DFT results

Within r2SCAN+rVV10, C10H7Br3N2O [#2] is found to have an E_f of 0.00 eV/atom.
Y4Au10Cd3 [#64] was studied in DFT (r2SCAN), where its E_f equals -0.74 eV/atom.
SrCl2·H2O [#62] was studied in DFT (r2SCAN), where its E_f equals -1.97 eV/atom. Experimentally, it has a formation enthalpy of -1136.8 kJ/mol for SrCl2(H2O)1 (298 K).
Within DFT (r2SCAN), K2Pu(BO3)2 [#166] is found to have an E_f of -2.74 eV/atom.
Within DFT (r2SCAN), ScHf2TiP4 [P2/m] is found to have an E_f of -1.42 eV/atom.
Within DFT (r2SCAN), BaGa [#2] is found to have an E_f of -0.48 eV/atom.
RbCu2SnF8 [#2] was studied in DFT (r2SCAN), where its E_f equals -2.28 eV/atom.
Within r2SCAN+rVV10, Cs2Rh3S4 [Fmmm] is found to have an E_f of -0.85 eV/atom.
CaBiO2(NO3) [#44] was studied in r2SCAN+rVV10, where its E_f equals -1.39 eV/atom.
Within DFT (r2SCAN), MgZr2S4 [#10] is found to have an E_f of -1.74 eV/atom.
Within r2SCAN+rVV10, CsNaCeCl6 [#163] is found to have an E_f of -2.29 eV/atom.
La4Ti9Si4O30 [#12] was studied in r2SCAN+U, where its E_f equals -3.42 eV/atom.
Y6NiAs2 [#189] was studied in DFT (r2SCAN), where its E_f equals -0.81 eV/atom.
BaZnIn3 [#119] was studied in DFT (r2SCAN), where its E_f equals -0.44 eV/atom.
Within DFT (r2SCAN), V2CrGa [#131] is found to have an E_f of -0.17 eV/atom.
Hf6MnPt2 [#38] was studied in DFT (r2SCAN), where its E_f equals -0.47 eV/atom.
Cs2Pu3O6 [#12] was studied in r2SCAN+U, where its E_f equals -2.94 eV/atom.
Cs3CaNp3S8 [#166] was studied in r2SCAN+rVV10, where its E_f equals -1.91 eV/atom.
Mg2CoRh5B2 [#127] was studied in DFT (r2SCAN), where its E_f equals -0.51 eV/atom.
RbCu4P2 [R-3m] was studied in DFT (r2SCAN), where its E_f equals -0.25 eV/atom.
Within DFT (r2SCAN), Ca3Cu4Ga2 [#12] is found to have an E_f of -0.31 eV/atom.
Within DFT (r2SCAN), LaPd2PtP [P4/nmm] is found to have an E_f of -1.07 eV/atom.
Within DFT (r2SCAN), La3TaN4 [#31] is found to have an E_f of -1.47 eV/atom.
Y12Pd6Sn [#204] was studied in DFT (r2SCAN), where its E_f equals -0.69 eV/atom.
Within DFT (r2SCAN), YAgIn3 [I4mm] is found to have an E_f of -0.31 eV/atom.
PtInSn [#216] was studied in DFT (r2SCAN), where its E_f equals -0.56 eV/atom.
LiEuLuSe3 [C2/m] was studied in DFT (r2SCAN), where its E_f equals -2.02 eV/atom.
Nb2VW2Mo4 [#12] was studied in DFT (r2SCAN), where its E_f equals -0.06 eV/atom.
Tl2BiGaI6 [#146] was studied in r2SCAN+rVV10, where its E_f equals -0.52 eV/atom.
LaPd3B [#99] was studied in DFT (r2SCAN), where its E_f equals -0.69 eV/atom.
KCuFeCl5 [C2/c] was studied in r2SCAN+U+rVV10, where its E_f equals -1.27 eV/atom.
Within r2SCAN+rVV10, KUAu2Sb2 [#164] is found to have an E_f of -0.57 eV/atom.